At the r2SCAN+rVV10 level, C₇H₇MnN₇O (space group Cc) shows a nearest-neighbour C–H distance of 1.08 angstrom, a N–N nearest-neighbor distance of 1.17 angstrom, a nearest-neighbour C–O distance of 1.23 angstrom, a nearest-neighbour C–N distance of 1.33 angstrom and a nearest-neighbour Mn–N distance of 2.13 angstrom.

According to r2SCAN+rVV10, the cesium copper vanadium selenide Cs₂CuVSe₄ (space group Fddd) has a hole effective mass along a of 0.77 mₑ, a hole mass along the b-axis of 4.2 mₑ and a m_h* along c of 29 mₑ.

At the r²SCAN level, K₂BC₃N₃ (space group Fdd2) shows an electron DOS mass m_de of 6.9 mₑ, an effective density of states in the conduction band at room temperature of 4.5e+20 cm^-3, a splitting between the lowest and second-lowest conduction bands of 0.01 eV, a hole eff. mass of 5.1 mₑ, a hole density-of-states effective mass of 6.5 mₑ and a N_v at room temperature of 4.2e+20 cm^-3.

According to r²SCAN, ScCuGe (space group Pnma) has a R(450 nm) of 46 %, a R(550 nm) of 52 %, a R(633 nm) of 53 % and a R(650 nm) of 54 %.

At the r2SCAN+rVV10 level, ordered Rb₀.₅Li₀.₅MgCl₃ (space group C2/c) shows an electron DOS mass m_de of 0.49 mₑ, an effective density of states in the conduction band at room temperature of 8.5e+18 cm^-3, a splitting between the lowest and second-lowest conduction bands of 1.26 eV, a hole eff. mass of 16 mₑ, a hole density-of-states effective mass of 11 mₑ and a N_v at room temperature of 9.1e+20 cm^-3.

According to r2SCAN+rVV10, CH₆CaCl₃N₃ (space group Pnma) has a theoretical energy gap of 5.5 eV.

According to r²SCAN, the titanium manganese phosphide TiMn₃P₂ (space group C2/m) has an average Bader volume per Ti atom of 10.8 Å^3, an average Bader volume per Mn atom of 10.9 Å^3 and an average Bader volume per P atom of 17.1 Å^3.

At the r²SCAN level, Sc4Ni2PdCu (space group R-3m) shows a reflectance dip wavelength of 430 nm and a reflectance at the local minimum of the reflection spectrum of 32 %.

At the r2SCAN+rVV10 level, Bi₂Sr₆PN (space group P2₁/c) shows a hole mass along the b-axis of 0.48 mₑ, a valence-band hole effective mass at an angle of 8° to c of 0.62 mₑ and a hole effective mass at 8° from the normal to the bc plane of 0.74 mₑ.

At the r²SCAN level, Nb₃Ag intermetallic (space group Cmmm) shows an electric field gradient (EFG) V_zz at silver nuclei of -5.30 ×10²¹ V/m² and an Ag quadrupolar asymmetry parameter η_Q of 0.93.

At the r²SCAN level, ScMgCu₂Ga₂ intermetallic (space group P-3m1) shows a magnitude of the Mg quadrupole coupling constant of 4.59 MHz, a highest NQR transition frequency for Mg of 1.38 MHz, an electric field gradient (EFG) V_zz at copper nuclei of 4.89 ×10²¹ V/m², a Cu quadrupolar asymmetry parameter η_Q of 0.00, a magnitude of the Cu quadrupole coupling constant of 26.0 MHz and a highest NQR transition frequency for Cu of 13.0 MHz.

According to r2SCAN+rVV10, C₆H₈ClNO₂ (space group P2₁/c) has a magnitude of the Cl quadrupole coupling constant of 5.47 MHz and a highest NQR transition frequency for Cl of 2.82 MHz.